Calculated properties

With SevenNet-0 (machine-learned potential), we obtain for MgRuO4 in Pnc2 (-0.8% (001) biaxial strain) (remark: without LO-TO splitting) a highest zone-center phonon of 659 cm⁻¹.
With DFT (PBEsol), we obtain for ordered In0.75Ga0.25P in Pm (remark: without LO-TO splitting) a highest zone-center phonon of 350 cm⁻¹.
Calculations on NaAlSe2 in C2 with DFT (PBEsol) (remark: without LO-TO splitting) yield a highest zone-center phonon of 436 cm⁻¹.
Calculations on Ru2AgNi in P4mm with MACE-MPA-0 (machine-learned potential) (remark: without LO-TO splitting) yield a highest zone-center phonon of 193 cm⁻¹.
With DFT (PBEsol), we obtain for Sr4PBiO in I4mm (remark: without LO-TO splitting) a highest zone-center phonon of 317 cm⁻¹.
Calculations on HgBiP in P3m1 with PET-OMAD-S (machine-learned potential) (remark: without LO-TO splitting) yield a highest zone-center phonon of 205 cm⁻¹.
With DFT (PBEsol), we obtain for In2SnSb in R3m (remark: without LO-TO splitting) a highest zone-center phonon of 119 cm⁻¹.
Calculations on YTaO4 in C2/m with r2SCAN meta-GGA (remark: without LO-TO splitting) yield a highest zone-center phonon of 854 cm⁻¹. Experimentally, YTaO4 (M fergusonite (monoclinic)) has a highest zone-centre phonon of 825 cm⁻¹ (Raman-active modes only, Raman spectroscopy).
With DFT (PBEsol), we obtain for ScAgS2 in P3m1 (remark: without LO-TO splitting) a highest zone-center phonon of 356 cm⁻¹.
Calculations on tetragonal SrHfO3 in I4/mcm (+2% biaxial strain in the (001) plane) with r2SCAN meta-GGA (remark: without LO-TO splitting) yield a highest zone-center phonon of 822 cm⁻¹.
Calculations on alpha-Ti in P63/mmc (+2.4% biaxial strain in the (10-10) plane) with GFN1-xTB (tight binding) (remark: without LO-TO splitting) yield a highest zone-center phonon of 287 cm⁻¹.
With DFT (PBEsol), we obtain for ordered Hf0.75Ti0.25O2 in C2/m (-1.6% (001) biaxial strain) (remark: without LO-TO splitting) a highest zone-center phonon of 801 cm⁻¹.
With PET-MAD-S 1.6+D3(BJ) (machine-learned potential), we obtain for Rb2AuH5 in I4mm (+3.6% biaxial strain in the (001) plane) (remark: without LO-TO splitting) a highest zone-center phonon of 2104 cm⁻¹.
Calculations on SrCa2Cd in P4mm with PET-OMat-S (machine-learned potential) (remark: without LO-TO splitting) yield a highest zone-center phonon of 146 cm⁻¹.
With r2SCAN meta-GGA, we obtain for ordered In0.75Ga0.25Sb0.25As0.75 in Amm2 (+3.6% (100) biaxial strain, out-of-plane dimension fixed) (remark: without LO-TO splitting) a highest zone-center phonon of 204 cm⁻¹.
Calculations on RbLiHgF6 in P312 with PET-MAD-S 1.6 (machine-learned potential) (remark: without LO-TO splitting) yield a highest zone-center phonon of 466 cm⁻¹.